Relaxed structures from a DFT study of these cases:
- an O vacancy with added H near the interface of Hf0.5Zr0.5O2/SiO2 on Si(001)
- an O vacancy near the interface of Hf0.5Zr0.5O2/SiO2 on Si(001)

They can include metastable forms and reference structures, such as a clean host or a free molecule. Learned potentials proposed many of the starting structures, and made any amorphous part.

A periodic cell (H5Hf17O129Si122Zr16, charge +3), relaxed in r2SCAN:
289
Lattice="10.8885 0 0 0 10.8885 0 1.0861 -0.355 38.0228" pbc="T T T"
O 2.843 2.758 0.152
O 8.309 8.125 0.176
Si 4.03 3.873 0.333
Si 9.444 9.289 0.3
Si 1.996 7.08 0.439
Si 4.088 9.412 0.434
Si 1.594 1.761 0.498
Si 7.177 7.007 0.527
Si 7.497 1.81 0.625
Si 9.168 3.596 0.639
Si 0.233 8.185 1.584
Si 2.831 0.075 1.654
Si 5.669 2.808 1.699
Si 8.486 0.044 1.762
Si 8.3 5.418 1.813
Si 3.035 5.494 1.763
Si 5.624 8.24 1.772
Si 0.096 2.811 1.902
Si 4.267 1.41 3.015
Si 9.773 6.828 3.023
Si 1.526 9.569 3.035
Si 1.559 4.203 3.111
Si 7.027 9.608 3.082
Si 9.785 1.331 3.233
Si 6.927 4.144 3.188
Si 4.347 6.845 3.162
Si 5.632 0.071 4.421
Si 2.928 2.781 4.41
Si 2.914 8.231 4.418
Si 8.402 8.206 4.4
Si 0.264 -0.007 4.531
Si 8.35 2.751 4.473
Si 0.212 5.54 4.473
Si 5.653 5.511 4.566
Si 1.611 1.419 5.822
Si 6.982 1.412 5.812
Si 4.255 4.128 5.827
Si 9.737 4.14 5.803
Si 1.569 6.896 5.812
Si 7.062 6.882 5.836
Si 9.736 9.543 5.82
Si 4.286 9.588 5.793
Si 8.37 0.05 7.138
Si 2.96 0.07 7.191
Si 0.223 2.783 7.161
Si 5.639 2.781 7.168
Si 2.919 5.525 7.157
Si 8.402 5.503 7.194
Si 0.211 8.216 7.192
Si 5.669 8.243 7.166
Si 9.723 1.418 8.497
Si 7.004 4.139 8.518
Si 1.577 4.17 8.513
Si 4.299 6.865 8.515
Si 1.573 9.589 8.525
Si 7.036 9.604 8.524
Si 4.32 1.432 8.556
Si 9.755 6.866 8.565
Si 11.067 0.049 9.857
Si 5.71 0.082 9.895
Si 2.964 2.844 9.868
Si 8.356 2.768 9.87
Si 5.657 5.505 9.882
Si 11.122 5.504 9.905
Si 2.959 8.243 9.877
Si 8.382 8.247 9.901
Si 1.565 1.451 11.11
Si 9.704 4.146 11.199
Si 1.603 6.885 11.241
Si 7.001 6.881 11.23
Si 4.363 9.597 11.217
Si 7.041 1.425 11.308
Si 4.334 4.163 11.297
Si 9.715 9.615 11.292
Si 2.993 0.165 12.422
Si 11.057 2.729 12.472
Si 8.375 5.537 12.564
Si 2.987 5.576 12.626
Si 5.69 8.235 12.642
Si 11.125 8.251 12.588
Si 8.344 0.047 12.73
Si 5.702 2.795 12.687
Si 1.528 4.13 13.73
Si 1.696 9.673 13.748
Si 9.736 6.904 13.933
Si 4.296 1.393 13.968
Si 9.785 1.412 13.996
Si 7.078 4.194 14.019
Si 4.299 6.947 14.076
Si 6.987 9.565 14.148
Si 2.624 2.605 15.073
Si 10.958 5.305 15.091
Si 0.594 0.263 15.159
Si 3.308 8.798 15.196
Si 8.774 3.103 15.259
Si 5.937 5.806 15.319
Si 5.09 10.461 15.267
Si 8.225 7.953 15.426
O 1.591 1.468 15.652
O 9.888 4.216 15.781
O 7.091 6.848 15.852
H 0.844 5.968 16.169
O 3.02 3.454 16.421
O 2.483 8.599 16.65
O 11.244 10.313 16.569
H 5.371 -0.025 16.679
O 8.204 2.441 16.662
O 5.275 5.247 16.71
O 8.94 8.333 16.893
Si 1.359 9.415 17.473
Si 2.55 3.558 17.944
O 1.091 4.297 18.112
O 9.943 6.178 18.065
Si 7.973 2.889 18.174
Si 5.335 4.677 18.19
Si 9.77 7.786 18.155
O 6.496 3.533 18.326
O 11.258 8.42 18.315
O 2.414 2.092 18.589
O 2.149 10.328 18.567
O 9.298 3.716 18.708
O 3.834 4.252 18.678
Si 10.542 4.802 18.666
O 7.928 1.573 19.135
O 5.827 5.768 19.294
Si 1.993 0.798 19.395
O 8.983 8.196 19.573
O 11.276 0.947 19.753
O 6.471 10.273 19.887
O 4.08 8.171 20.115
Si 7.46 0.581 20.272
O 10.794 5.086 20.263
O 9.03 10.688 20.592
O 2.832 0.735 20.782
Si 6.289 5.415 20.791
O 7.708 4.673 20.919
Si 10.316 0.879 20.998
H 0.992 7.9 20.956
Si 9.011 8.974 20.975
Hf 5.618 8.953 21.103
Si 3.219 7.527 21.313
O 3.035 5.923 21.358
Zr 9.566 4.366 21.544
O 6.296 6.882 21.53
O 1.721 8.196 21.52
O 5.218 4.457 21.572
O 7.171 1.234 21.695
O 9.855 2.276 21.652
O 10.228 8.642 21.931
O 7.669 8.858 21.896
Si 3.762 4.716 22.183
O 10.905 0.204 22.33
O 2.874 3.372 22.313
O 5.133 10.468 22.491
Hf 3.204 1.099 22.644
O 4.07 8.07 22.583
O 9.188 6.073 22.665
O 10.937 4.291 23.238
Zr 7.491 7.097 23.305
Zr 0.715 9.363 23.287
O 2.549 10.157 23.371
Hf 6.554 0.931 23.572
O 1.569 1.795 23.581
O 4.833 1.946 23.686
O 3.716 5.144 23.794
Hf 10.434 1.633 23.918
O 8.437 2.259 24.034
O 6.893 5.251 24.003
Hf 1.855 3.77 24.223
Zr 4.537 9.271 24.207
Zr 10.379 6.031 24.349
O 5.791 7.586 24.428
O 0.713 7.778 24.541
O 6.545 10.091 24.663
O 10.58 -0.231 24.808
O 8.829 7.578 24.779
Hf 5.153 5.805 25.187
O 4.077 0.106 25.35
Zr 7.656 3.746 25.275
O 1.242 5.416 25.331
O 11.084 2.811 25.408
O 6.637 1.535 25.633
O 5.603 3.906 25.746
O 9.118 5.216 25.654
O 3.338 8.515 25.732
Zr 4.586 2.127 25.899
O 2.739 2.949 25.859
Hf 1.926 7.109 26.258
O 3.654 5.931 26.517
O 6.708 6.177 26.671
Hf 8.535 7.154 26.726
Zr 6.829 10.566 26.735
O 8.572 9.342 26.893
Hf 10.512 10.309 26.89
O 1.577 0.577 26.979
Zr 3.166 10.218 27.021
O 1.228 8.991 27.053
O 9.948 1.282 27.239
Hf 0.991 2.504 27.288
O 7.778 3.591 27.251
O 10.448 6.927 27.404
O 5.535 9.289 27.532
O 4.621 1.017 27.595
O 10.395 3.782 28.235
O 7.282 0.957 28.3
O 2.093 6.842 28.285
O 2.274 3.627 28.399
Zr 6.628 4.945 28.4
Hf 8.839 2.346 28.55
O 4.983 3.731 28.579
Zr 3.476 5.328 28.626
O 8.331 6.119 28.686
O 5.235 6.446 29.028
O 2.933 9.588 29.022
O 10.57 10.035 28.975
Hf 10.172 5.616 29.057
Zr 1.06 8.473 29.156
Zr 5.598 1.735 29.392
O 0.886 1.734 29.468
Hf 5.546 8.495 29.467
O 7.348 3.362 29.662
O 5.374 10.596 30.011
O 3.671 1.509 30.064
O 11.078 6.988 30.204
O 7.269 8.328 30.288
O 9.259 1.75 30.427
Hf 2.281 2.911 30.374
O 2.776 5.03 30.439
Zr 10.848 0.369 30.732
Hf 3.506 10.414 30.779
O 9.641 4.587 30.88
O 1.096 9.354 31.026
O 4.358 8.518 31.055
O 5.854 2.424 31.427
Zr 7.935 3.159 31.661
O 1.892 0.861 31.787
O 1.054 3.631 31.891
Si 7.687 8.4 31.871
O 3.532 3.382 32.142
O 7.054 4.906 32.146
O 9.178 7.867 32.058
Si 10.593 4.466 32.184
Hf 11.161 7.869 32.305
O 9.882 -0.017 32.436
O 2.394 7.197 32.378
O 7.461 9.909 32.388
Zr 2.555 5.164 32.649
Si 4.811 2.564 32.67
O 6.532 7.547 32.712
O 7.83 1.61 32.819
O 11.205 5.832 32.757
O 3.14 9.833 32.886
O 4.187 1.095 33.017
Si 8.401 0.134 33.108
O 4.722 5.956 33.066
Hf 4.034 7.954 33.128
Si 2.674 0.473 33.205
O 9.709 3.587 33.241
Si 6.383 5.94 33.17
O 5.42 3.292 33.983
O 11.123 8.729 34.042
O 1.845 0.773 34.504
O 2.414 5.209 34.572
O 7.169 5.855 34.581
O 8.219 -0.024 34.716
Si 9.94 3.419 34.934
O 3.374 7.615 34.944
O 11.484 2.904 35.208
O 9.218 7.465 35.309
O 8.759 2.443 35.376
O 3.457 2.533 35.429
O 9.565 4.9 35.434
Si 5.092 2.776 35.529
Si 10.697 8.152 35.501
O 6.165 1.531 35.633
Si 1.922 1.971 35.624
Si 8.434 6.075 35.605
Si 2.397 6.469 35.612
Si 7.772 1.184 35.72
O 11.77 6.983 35.81
O 5.442 3.807 36.73
O 10.784 9.249 36.705
O 1.84 1.29 37.074
O 2.823 5.913 37.057
O 7.796 6.052 37.084
O 8.121 0.761 37.217
H 5.81 9.622 37.234
H 10.729 3.646 37.321
O 4.094 7.915 37.972

A periodic cell (H5Hf17O129Si122Zr16, charge +1), relaxed in r2SCAN:
289
Lattice="10.8885 0 0 0 10.8885 0 1.0861 -0.355 38.0228" pbc="T T T"
O 2.889 2.733 0.124
O 8.358 8.106 0.194
Si 4.06 3.868 0.282
Si 9.49 9.274 0.277
Si 1.628 1.739 0.425
Si 2.04 7.059 0.386
Si 4.146 9.388 0.417
Si 7.235 6.974 0.515
Si 7.542 1.809 0.582
Si 9.224 3.587 0.609
Si 2.875 0.06 1.614
Si 0.286 8.166 1.552
Si 8.527 0.033 1.725
Si 5.713 2.805 1.659
Si 3.072 5.475 1.727
Si 8.359 5.395 1.807
Si 5.678 8.211 1.756
Si 0.148 2.781 1.862
Si 4.321 1.392 2.98
Si 9.837 6.807 3.009
Si 1.584 9.546 3.007
Si 1.612 4.17 3.083
Si 4.394 6.814 3.138
Si 7.085 9.586 3.062
Si 9.836 1.307 3.203
Si 6.977 4.118 3.17
Si 5.688 0.05 4.395
Si 2.988 2.755 4.389
Si 2.972 8.207 4.396
Si 8.464 8.184 4.385
Si 0.319 -0.032 4.504
Si 8.406 2.724 4.45
Si 0.275 5.51 4.455
Si 5.706 5.487 4.547
Si 1.672 1.389 5.804
Si 7.045 1.382 5.797
Si 4.317 4.098 5.816
Si 9.796 4.108 5.788
Si 1.635 6.865 5.796
Si 7.122 6.854 5.822
Si 9.804 9.517 5.811
Si 4.35 9.562 5.775
Si 8.436 0.024 7.128
Si 0.284 2.75 7.148
Si 2.983 5.496 7.149
Si 3.025 0.039 7.177
Si 5.709 2.755 7.158
Si 8.466 5.471 7.183
Si 0.283 8.183 7.182
Si 5.734 8.218 7.154
Si 4.389 1.403 8.543
Si 9.795 1.383 8.499
Si 1.636 4.14 8.505
Si 7.079 4.102 8.524
Si 4.371 6.833 8.511
Si 1.654 9.548 8.526
Si 7.109 9.573 8.518
Si 9.827 6.829 8.555
Si 11.142 0.004 9.854
Si 5.784 0.056 9.885
Si 8.437 2.734 9.886
Si 3.03 2.815 9.853
Si 0.295 5.467 9.91
Si 5.735 5.479 9.881
Si 3.038 8.201 9.89
Si 8.461 8.212 9.891
Si 1.639 1.416 11.098
Si 9.777 4.115 11.237
Si 7.092 6.852 11.234
Si 4.459 9.563 11.218
Si 7.122 1.378 11.319
Si 4.397 4.139 11.284
Si 1.669 6.838 11.255
Si 9.803 9.557 11.299
Si 3.065 0.121 12.399
Si 11.149 2.685 12.487
Si 3.058 5.537 12.643
Si 8.441 5.519 12.607
Si 11.198 8.189 12.626
Si 8.437 -0.021 12.736
Si 5.771 2.776 12.661
Si 5.816 8.223 12.654
Si 1.78 9.636 13.746
Si 1.634 4.056 13.772
Si 4.392 1.343 13.919
Si 9.865 1.351 13.992
Si 7.098 4.181 14.033
Si 9.832 6.835 14.021
Si 4.382 6.96 14.044
Si 7.158 9.486 14.221
Si 2.741 2.504 15.089
Si 11.027 5.175 15.134
Si 0.665 0.189 15.177
Si 8.774 3.018 15.215
Si 3.465 8.851 15.17
Si 5.252 10.461 15.221
Si 5.947 5.817 15.345
O 1.677 1.387 15.646
Si 8.372 7.838 15.625
O 9.916 4.088 15.759
O 7.153 6.779 15.907
H 0.918 5.802 16.224
O 8.079 2.324 16.54
O 3.209 3.258 16.46
H 5.456 -0.003 16.637
O 11.331 10.216 16.568
O 5.109 5.422 16.703
O 2.787 8.805 16.687
O 9.048 8.041 17.147
Si 1.479 9.342 17.479
Si 7.815 2.8 18.047
Si 2.656 3.334 17.969
O 1.117 3.905 18.015
O 0.686 8.031 17.976
O 6.609 3.877 18.146
O 10.114 5.824 18.075
Si 5.282 4.814 18.17
Si 10.103 7.438 18.249
O 2.636 1.875 18.636
O 9.22 3.444 18.613
O 3.856 4.206 18.687
Si 10.587 4.388 18.655
O 1.97 10.21 18.759
O 7.266 1.61 18.964
O 5.721 5.932 19.29
Si 1.997 0.727 19.557
O 9.837 7.753 19.848
O 11.357 1.149 19.945
H 8.002 4.61 19.904
O 6.417 10.191 19.913
Si 7.333 0.62 20.232
O 10.857 4.534 20.235
O 8.925 0.292 20.355
O 7.766 4.918 20.799
Si 6.265 5.693 20.783
O 2.859 0.614 20.907
Si 10.201 0.974 21.038
Hf 5.626 9.144 21.34
O 6.517 7.171 21.422
Si 10.235 7.256 21.38
O 6.843 1.237 21.637
O 5.243 4.721 21.573
O 2.856 5.856 21.615
O 3.785 8.299 21.593
O 1.036 7.805 21.809
O 9.95 2.376 21.886
Zr 9.912 4.5 21.936
O 2.982 3.232 22.229
Si 3.76 4.638 22.206
Si 2.61 7.354 22.188
O 10.606 0.078 22.336
O 9.546 8.28 22.492
O 4.778 10.534 22.639
O 7.063 9.456 22.699
Hf 3.133 1.093 22.777
O 11.412 4.9 23.135
O 2.202 10.023 23.309
Zr 7.456 7.521 23.376
Zr 11.215 9.285 23.42
Hf 6.508 0.665 23.548
O 1.434 1.882 23.554
O 4.889 1.957 23.713
O 3.745 4.895 23.84
O 6.758 5.498 23.844
O 2.821 7.48 23.839
Hf 10.321 1.581 23.943
O 9.033 4.541 23.91
O 8.301 1.86 23.964
O 5.505 7.742 24.075
Hf 1.868 3.817 24.23
Zr 4.039 9.293 24.197
O 10.537 -0.215 24.843
O 11.254 7.749 24.799
Zr 7.476 3.59 24.946
Zr 10.276 5.887 24.924
Hf 5.134 5.946 25.015
O 8.597 7.422 24.98
O 5.93 10.129 25.013
O 3.475 0.343 25.12
O 10.965 3.066 25.278
O 6.581 1.588 25.601
O 1.28 5.413 25.572
O 5.569 4.009 25.708
Zr 4.554 2.149 25.799
O 2.695 2.986 25.888
Hf 2.014 7.287 26.055
O 3.513 8.753 26.099
O 3.694 6.079 26.462
O 6.603 6.298 26.483
O 8.534 9.722 26.599
O 9.681 5.944 26.771
Zr 6.688 10.614 26.819
O 7.922 3.711 26.879
Hf 10.404 10.455 26.933
O 1.358 0.792 26.972
Hf 8.201 7.582 26.995
O 1.117 9.112 26.954
Zr 2.901 10.466 27.019
O 9.857 1.493 27.101
Hf 0.849 2.73 27.203
O 4.681 0.744 27.392
O 6.455 8.748 27.682
Zr 6.465 4.879 27.953
O 1.816 6.855 28.094
O 9.854 7.884 28.216
O 7.235 1.091 28.265
O 4.909 3.497 28.26
O 2.219 3.709 28.349
O 10.326 3.904 28.291
Hf 8.796 2.494 28.462
Zr 3.274 5.457 28.486
O 7.942 6.128 28.7
Hf 9.884 5.82 28.937
O 5.126 6.32 28.921
O 2.677 9.679 28.98
O 10.503 10.326 28.975
Zr 11.635 8.492 29.094
Zr 5.564 1.818 29.274
O 11.724 1.865 29.451
O 7.234 3.463 29.469
Hf 5.693 8.265 29.501
O 5.348 10.427 29.745
O 3.665 1.473 29.928
O 11.065 6.887 30.239
Hf 2.296 2.94 30.278
O 9.182 1.876 30.354
O 2.868 5.049 30.394
O 7.305 8.162 30.485
Hf 3.546 10.336 30.616
Zr 10.825 0.491 30.709
O 9.501 4.671 30.837
O 4.331 8.435 30.98
O 11.714 9.352 31
O 5.782 2.508 31.308
Zr 7.862 3.237 31.512
O 1.927 0.849 31.693
O 1.003 3.681 31.727
Si 7.665 8.399 32.044
O 3.452 3.348 32.144
Si 10.533 4.493 32.066
O 7.036 4.955 32.168
O 9.133 7.845 32.287
Hf 11.126 7.848 32.273
O 9.83 0.146 32.423
O 2.357 7.198 32.352
O 7.431 9.956 32.387
Si 4.788 2.586 32.605
Zr 2.483 5.167 32.562
O 7.718 1.701 32.738
O 11.178 5.799 32.745
O 3.169 9.826 32.782
O 6.461 7.605 32.887
Si 8.342 0.249 33.047
O 4.238 1.095 32.97
Si 2.719 0.468 33.09
O 4.698 5.944 33.053
Hf 4.02 7.945 33.068
O 9.719 3.571 33.157
Si 6.346 5.946 33.213
O 5.409 3.31 33.925
O 11.168 8.721 34.036
O 1.907 0.775 34.412
O 2.408 5.21 34.515
O 7.166 5.832 34.615
O 8.186 0.055 34.659
Si 9.956 3.427 34.827
O 3.372 7.626 34.91
O 11.485 2.875 35.152
O 8.761 2.494 35.342
O 9.236 7.467 35.333
O 3.461 2.559 35.403
O 9.613 4.905 35.367
Si 1.939 1.957 35.541
Si 5.088 2.813 35.47
Si 10.73 8.142 35.474
O 6.166 1.582 35.629
Si 8.47 6.058 35.581
Si 2.412 6.46 35.554
Si 7.774 1.242 35.68
O 11.79 6.971 35.828
O 5.434 3.839 36.688
O 10.812 9.239 36.693
O 1.875 1.276 37.006
O 2.869 5.905 37.005
O 7.871 5.998 37.086
O 8.148 0.793 37.172
H 5.881 9.598 37.225
H 10.789 3.657 37.299
O 4.155 7.892 37.955

A periodic cell (H5Hf17O129Si122Zr16, charge +1), relaxed in r2SCAN:
289
Lattice="10.8885 0 0 0 10.8885 0 1.0861 -0.355 38.0228" pbc="T T T"
O 2.898 2.727 0.122
O 8.37 8.098 0.194
Si 4.065 3.867 0.278
Si 9.496 9.273 0.274
Si 1.633 1.737 0.422
Si 2.048 7.06 0.382
Si 4.159 9.384 0.416
Si 7.242 6.972 0.516
Si 7.548 1.808 0.579
Si 9.235 3.584 0.608
Si 2.887 0.058 1.61
Si 0.298 8.168 1.55
Si 8.536 0.032 1.723
Si 5.723 2.806 1.658
Si 3.081 5.474 1.724
Si 8.37 5.392 1.806
Si 5.691 8.209 1.76
Si 0.16 2.779 1.864
Si 4.337 1.386 2.978
Si 9.853 6.802 3.006
Si 1.601 9.541 3.007
Si 1.628 4.165 3.084
Si 4.409 6.807 3.138
Si 7.102 9.581 3.064
Si 9.851 1.301 3.202
Si 6.994 4.112 3.171
Si 5.706 0.046 4.395
Si 3.008 2.749 4.388
Si 2.991 8.202 4.397
Si 8.485 8.179 4.385
Si 0.338 -0.037 4.504
Si 8.426 2.718 4.453
Si 0.293 5.506 4.454
Si 5.724 5.482 4.549
Si 1.695 1.381 5.805
Si 7.067 1.373 5.8
Si 4.341 4.088 5.818
Si 9.82 4.101 5.79
Si 7.146 6.846 5.823
Si 1.658 6.856 5.798
Si 9.828 9.508 5.812
Si 4.373 9.554 5.776
Si 8.462 0.013 7.13
Si 3.051 0.032 7.179
Si 0.312 2.744 7.15
Si 5.736 2.747 7.161
Si 3.008 5.486 7.151
Si 8.492 5.464 7.185
Si 0.309 8.176 7.185
Si 5.761 8.21 7.156
Si 4.42 1.392 8.547
Si 9.825 1.372 8.499
Si 1.667 4.129 8.513
Si 7.111 4.091 8.527
Si 4.403 6.819 8.51
Si 1.684 9.539 8.528
Si 7.14 9.56 8.525
Si 9.856 6.819 8.56
Si 0.286 -0.004 9.855
Si 5.819 0.047 9.89
Si 8.473 2.723 9.888
Si 3.068 2.806 9.86
Si 0.324 5.456 9.915
Si 5.769 5.468 9.884
Si 3.072 8.187 9.888
Si 8.494 8.198 9.902
Si 1.675 1.405 11.101
Si 9.811 4.099 11.246
Si 7.129 6.829 11.246
Si 4.498 9.543 11.215
Si 7.161 1.369 11.324
Si 4.442 4.125 11.294
Si 1.706 6.825 11.255
Si 9.84 9.55 11.303
Si 3.102 0.1 12.39
Si 11.194 2.677 12.497
Si 3.099 5.527 12.643
Si 8.47 5.484 12.627
Si 11.239 8.18 12.623
Si 8.48 -0.023 12.743
Si 5.821 2.766 12.678
Si 5.857 8.209 12.658
Si 1.823 9.622 13.748
Si 1.689 4.043 13.783
Si 4.437 1.313 13.902
Si 9.914 1.347 14.003
Si 9.876 6.815 14.007
Si 4.425 6.943 14.046
Si 7.145 4.148 14.09
Si 7.207 9.474 14.222
Si 2.801 2.476 15.082
Si 11.086 5.178 15.136
Si 0.713 0.18 15.179
Si 3.511 8.834 15.168
Si 5.298 10.443 15.219
Si 8.854 3.001 15.275
Si 5.979 5.808 15.366
Si 8.424 7.815 15.609
O 1.725 1.378 15.656
O 9.991 4.094 15.801
O 7.196 6.774 15.891
H 0.964 5.829 16.223
O 3.324 3.212 16.445
H 5.494 -0.007 16.633
O 8.266 2.291 16.638
O 0.486 10.199 16.565
O 5.146 5.472 16.743
O 2.834 8.792 16.686
O 9.113 7.978 17.131
Si 1.526 9.328 17.475
Si 2.805 3.3 17.96
O 1.283 3.945 18.025
O 6.778 3.951 18.016
O 0.741 8.014 17.98
Si 7.947 2.849 18.114
Si 5.423 4.822 18.183
O 10.238 5.802 18.18
Si 10.158 7.428 18.258
O 2.685 1.853 18.636
Si 10.728 4.347 18.644
O 9.405 3.391 18.708
O 4.016 4.133 18.689
O 2.009 10.196 18.755
O 7.271 1.727 19.037
O 5.845 5.889 19.337
Si 2.02 0.711 19.551
O 9.853 7.795 19.831
O 11.375 1.132 19.927
O 6.398 10.236 19.907
Si 7.326 0.654 20.237
O 8.919 0.303 20.303
O 11.11 4.406 20.283
H 1.102 4.718 20.544
O 2.865 0.603 20.907
Si 6.359 5.664 20.854
Si 10.191 0.981 20.997
O 7.803 4.966 21.088
Si 10.23 7.197 21.334
Hf 5.603 9.157 21.322
O 6.466 7.207 21.44
O 5.217 4.751 21.583
O 2.781 5.836 21.585
O 3.76 8.292 21.587
O 6.851 1.237 21.659
O 9.934 2.393 21.826
O 1.006 7.796 21.789
Zr 9.591 4.487 21.921
O 2.933 3.251 22.183
Si 3.744 4.643 22.195
Si 2.579 7.352 22.173
O 10.54 0.07 22.306
O 9.504 8.143 22.498
O 4.742 10.535 22.637
O 7.026 9.465 22.707
Hf 3.088 1.1 22.778
O 11.277 4.88 23.11
O 2.142 10.012 23.287
Zr 7.382 7.523 23.38
Zr 11.161 9.282 23.391
O 1.378 1.892 23.508
Hf 6.464 0.672 23.551
O 4.833 1.97 23.687
O 3.688 4.903 23.825
O 2.784 7.469 23.821
Hf 10.272 1.587 23.912
O 8.945 4.58 23.867
O 6.685 5.497 23.897
O 8.262 1.898 23.954
O 5.45 7.75 24.098
Hf 1.768 3.853 24.159
Zr 3.988 9.291 24.178
O 10.49 -0.208 24.818
O 11.214 7.778 24.791
Zr 10.233 5.921 24.879
Zr 7.398 3.604 24.962
Hf 5.061 5.952 25.028
O 8.545 7.441 24.976
O 5.872 10.143 25.017
O 3.411 0.348 25.087
O 10.898 3.067 25.246
O 1.225 5.432 25.533
O 6.522 1.611 25.574
O 5.491 4.011 25.732
Zr 4.47 2.163 25.76
O 2.619 3.002 25.841
Hf 1.958 7.295 26.062
O 3.457 8.761 26.083
O 3.628 6.09 26.474
O 6.544 6.312 26.497
O 8.483 9.744 26.59
O 9.642 5.953 26.739
Zr 6.634 10.631 26.816
O 7.865 3.73 26.881
O 1.072 9.127 26.949
Hf 10.356 10.468 26.916
O 1.314 0.806 26.959
Hf 8.156 7.593 26.982
Zr 2.853 10.477 27.006
O 9.813 1.505 27.091
Hf 0.806 2.747 27.163
O 4.616 0.783 27.37
O 6.411 8.769 27.675
Zr 6.422 4.91 27.979
O 1.746 6.851 28.087
O 7.178 1.124 28.247
O 9.816 7.895 28.19
O 4.847 3.565 28.328
O 2.172 3.717 28.332
O 10.287 3.914 28.268
Hf 8.758 2.509 28.454
Zr 3.234 5.462 28.491
O 7.917 6.143 28.698
Hf 9.859 5.834 28.911
O 5.08 6.353 28.929
O 2.639 9.688 28.966
O 10.46 10.337 28.963
Zr 11.59 8.508 29.084
Zr 5.517 1.849 29.271
O 11.682 1.875 29.453
O 7.203 3.481 29.47
Hf 5.658 8.293 29.5
O 5.302 10.447 29.727
O 3.624 1.486 29.924
O 11.014 6.908 30.23
O 9.138 1.878 30.343
Hf 2.254 2.953 30.267
O 2.803 5.067 30.39
O 7.274 8.186 30.48
Hf 3.5 10.349 30.608
Zr 10.787 0.501 30.699
O 9.479 4.671 30.826
O 4.297 8.457 30.979
O 11.686 9.365 30.99
O 5.757 2.509 31.306
Zr 7.835 3.246 31.509
O 1.893 0.858 31.69
O 0.976 3.681 31.735
Si 7.636 8.416 32.04
O 3.432 3.368 32.127
Si 10.506 4.499 32.059
O 7.011 4.966 32.167
O 2.329 7.207 32.348
O 9.104 7.864 32.285
Hf 11.096 7.858 32.263
O 9.802 0.157 32.419
O 7.4 9.972 32.387
Si 4.759 2.596 32.6
Zr 2.454 5.176 32.561
O 7.694 1.716 32.743
O 11.15 5.81 32.733
O 3.136 9.837 32.779
O 6.434 7.618 32.883
Si 8.316 0.262 33.045
O 4.203 1.109 32.967
Si 2.687 0.478 33.087
O 4.673 5.957 33.052
Hf 3.991 7.957 33.063
O 9.693 3.582 33.157
Si 6.322 5.96 33.212
O 5.385 3.316 33.92
O 11.15 8.723 34.032
O 1.882 0.785 34.414
O 2.384 5.218 34.514
O 7.146 5.846 34.613
O 8.168 0.063 34.658
Si 9.937 3.436 34.824
O 3.348 7.637 34.908
O 11.467 2.885 35.153
O 8.745 2.504 35.345
O 9.219 7.477 35.334
O 3.443 2.569 35.404
O 9.596 4.915 35.365
Si 1.922 1.966 35.542
Si 5.072 2.82 35.467
Si 10.714 8.148 35.472
O 6.15 1.589 35.629
Si 8.452 6.067 35.578
Si 2.393 6.468 35.553
Si 7.759 1.25 35.681
O 11.771 6.976 35.832
O 5.426 3.845 36.684
O 10.804 9.246 36.691
O 1.869 1.283 37.008
O 2.861 5.913 37.001
O 7.862 6.004 37.087
O 8.138 0.798 37.171
H 5.899 9.593 37.227
H 10.802 3.658 37.301
O 4.172 7.885 37.952
